Cs2InHfV3O12 (space group P2_13) / r2SCAN+U / formation enthalpy -2.63 eV atom⁻¹
Bi2Se2S (space group R-3m) / r²SCAN / formation enthalpy -0.43 eV atom⁻¹
lead antimonide (Pb4Sb3) (space group R-3m) / rev-vdW-DF2 / formation enthalpy 0.03 eV atom⁻¹
actinium copper oxide (Ac2Cu2O5) (space group Pbam) / r2SCAN+U / formation enthalpy -2.44 eV atom⁻¹
Sr6PbFe4O10Cl6 (space group P-4m2) / r2SCAN+U / formation enthalpy -2.40 eV atom⁻¹
MoGaAl4 (space group C2221) / r²SCAN / formation enthalpy -0.23 eV atom⁻¹
Nb12Ge3Sb (space group Fm-3) / r²SCAN / formation enthalpy -0.34 eV atom⁻¹
Cs2HfWB2O9 (space group C222_1) / r²SCAN / formation enthalpy -2.73 eV atom⁻¹
KZnH2F (space group Pnma) / r²SCAN / formation enthalpy -1.04 eV atom⁻¹
magnesium rhodium antimonide (Mg2RhSb) (space group F-43m) / r2SCAN+rVV10 / formation enthalpy -0.28 eV atom⁻¹
Zn4Te3S (space group Pmc21) / r2SCANh / formation enthalpy -0.69 eV atom⁻¹
As2S (space group Cmcm) / r2SCAN+rVV10 / formation enthalpy -0.03 eV atom⁻¹
Lu3Se2S2 (space group Cmmm) / r2SCAN+rVV10 / formation enthalpy -2.18 eV atom⁻¹
AgMgAuSiTe4 (space group I-4) / r2SCAN+rVV10 / formation enthalpy -0.26 eV atom⁻¹
sodium scandium indium telluride (Na2ScIn3Te6) (space group R-3m) / r2SCAN+rVV10 / formation enthalpy -0.84 eV atom⁻¹
sodium thallium telluride (NaTlTe2) (space group I-42d) / r2SCAN+rVV10 / formation enthalpy -0.47 eV atom⁻¹
iron orthoniobate (space group P2_12_12_1) / r2SCAN+U / formation enthalpy -2.44 eV atom⁻¹
tantalum zinc gallium carbide (Ta3Zn2GaC) (space group Fd-3m) / r²SCAN / formation enthalpy -0.41 eV atom⁻¹
Ba2C12HF (space group P3m1) / r²SCAN / formation enthalpy -0.49 eV atom⁻¹
Lu2RhIr (space group Fm-3m) / DFT-LDA / formation enthalpy -0.95 eV atom⁻¹
barium zinc nitride (Ba2ZnN2) (space group I4/mmm) / HSE / formation enthalpy -0.42 eV atom⁻¹
copper cobalt rhodium oxide (Cu3CoRh2O6) (space group P-3m1) / r2SCAN+U / formation enthalpy -0.91 eV atom⁻¹
intermetallic CaPr2Ni2 (space group P-6m2) / r²SCAN / formation enthalpy -0.18 eV atom⁻¹
intermetallic SrSn2Bi2 (space group R-3m) / r²SCAN / formation enthalpy -0.37 eV atom⁻¹